First-principles data

When CaMg5Y4 (P4/mmm) is calculated with LDA (remark: doubtful: it includes the strain energy of another functional's geometry), the ΔEf is -0.1 eV/atom.

We ran LDA on CaRu2S4O2 (C2) (remark: doubtful: it includes the strain energy of another functional's geometry) and found that its ΔEf is -1.1 eV/atom.

When Al5N3As2 (C2) is calculated with vdW-DF-cx (remark: doubtful: it includes the strain energy of another functional's geometry), the ΔEf is -1.0 eV/atom.

When KNa2VO4 (I-42m) is calculated with vdW-DF-cx (remark: doubtful: it includes the strain energy of another functional's geometry), the ΔEf is -2.4 eV/atom.